DFT results

orthorhombic Zn₄TeSSe₂ (space group P222₁), periodic 2/2 multilayer; HSE06; mean distance from Te to its 4 nearest neighbours: 2.603 Å
triclinic Cu₂InAlS₂TeSe (space group P1), periodic 1/1 multilayer; r2SCAN; mean distance from Te to its 4 nearest neighbours: 2.628 Å